Computed values

nickel disilicide (I4/mcm, No. 140), (001) biaxial strain, ε = +1.6% by GGA-PBEsol -> perpendicular strain ε_⊥ along the (001) normal -0.884 %
strontium tin oxide (P4/mbm, No. 127), (001) biaxial strain, ε = -1.5% by GGA-PBE -> perpendicular strain ε_⊥ along the (001) normal 1.101 %
ordered AlAs0.4Sb0.6 (I-4m2, No. 119), (001) biaxial strain, ε = +1.5% by GGA-PBEsol -> perpendicular strain ε_⊥ along the (001) normal -1.563 %
FeMn3Zn4 (P4/mmm, No. 123), (001) biaxial strain, ε = +2% by GGA-PBEsol -> perpendicular strain ε_⊥ along the (001) normal -2.821 %